HSE06 run on C1 N2 Ti9 Zn3 in P-3m1 (remark: doubtful: it includes the strain energy of another functional's geometry) finished: mixing energy relative to Ti3ZnN and Ti3ZnC in the Pm-3m structure = -1.208 meV atom⁻¹